Compound; Symmetry; Case; experiment; Functional; Remark; Result
Al4PAs3; Pmm2; +2.25% biaxial strain in the (001) plane, other dimensions held; -; r2SCAN; -; "direction-averaged hole mass mh (harmonic mean) 0.274 mₑ; E_strained − E_unstrained 12.12 meV per atom; avg. in-plane stress (+ = tension) 3.716 GPa"
Mo2Cu; P-3m1; same cell size and shape as Co2Cu; -; PBEsol; -; "average nearest-neighbor distance 2.403 Å; mean distance between the molybdenum site and the 12 closest atoms 2.501 Å"
HfZr2TiO8; Pm; (001) biaxial strain, ε = -1.2%; -; PBEsol; -; "unit-cell edge length a 5.270 Å; lattice constant b 3.367 Å; lattice parameter c 7.645 Å; crystallographic density Dx 6.771 g/cc; average nearest-neighbor distance 2.022 Å; minimum first-shell coordination distance d_min of Zr 2.047 Å"
Pb2GeSTe2; P3m1; -; -; GLLB-SC; -; direction-averaged hole mass mh (harmonic mean) 0.339 mₑ
GeSi2N4; Imma; (001) biaxial strain, ε = -0.8%; -; SevenNet-l3i5 (machine-learned potential); -; V/N 8.9 Å^3/atom
Sb3AsSe3; R3m; -1.2% uniaxial deformation along [1-100]; -; r2SCAN+rVV10; doubtful; direction-averaged hole mass mh (harmonic mean) 0.871 mₑ
Li4Hf2SiGeO10; P-4m2; -; -; MACE-MPA-0 (machine-learned potential); without LO-TO splitting; highest optical phonon frequency at Γ 899 cm^-1
Fe2Pt3; R-3m; (11-20)-layered antiferromagnetic order; -; rev-vdW-DF2; -; net magnetization 0.00 μB per atom
TaVCN; P31m; -; -; r2SCAN; -; "unit-cell edge length a 5.035 Å; lattice parameter c 5.512 Å; crystallographic density Dx 10.62 g/cc; average nearest-neighbor distance 2.142 Å; minimum first-shell coordination distance d_min of V 2.110 Å; d_max from V to its first coordination shell 2.137 Å"
Mn3Ag2Al5; P4/mmm; -; -; MACE-MPA-0 (machine-learned potential); without LO-TO splitting; highest optical phonon frequency at Γ 280 cm^-1
NbP; I41md; -; a = 3.34, c = 11.408 Å (β), density 6.48 g/cm³ (β); LDA; -; "unit-cell edge length a 3.303 Å; lattice parameter c 11.23 Å; crystallographic density Dx 6.716 g/cc; average nearest-neighbor distance 2.506 Å"
VSnSe2S2; P3m1; -; -; PBE+D3(BJ); -; "unit-cell edge length a 3.555 Å; lattice parameter c 11.55 Å; crystallographic density Dx 5.146 g/cc; average nearest-neighbor distance 2.519 Å; minimum first-shell coordination distance d_min of V 2.395 Å; d_max from V to its first coordination shell 2.564 Å"
SnHfSiO6; P2; -3% uniaxial deformation along [010]; -; HSE06@PBE; -; computed bandgap energy 5.40 eV
3R-MoS2; -; +1.5% [0001]/[11-20] shear strain; -; LDA; -; minimum optical phonon frequency ω_min at the Γ point (imaginary modes negative) 291.5 cm^-1
Ge3Si11; Imm2; -; -; PBEsol; -; computed bandgap energy 0.37 eV
SnGe3S2Se2; Pm; +2.4% (001) biaxial strain, out-of-plane dimension fixed; -; PBE0@PBE; -; computed minimum direct band gap 2.159 eV